With PET-MAD-S 1.6 (machine-learned potential), we obtain for NaSr2SiI in P4mm a K$_{0}$ of 17 GPa.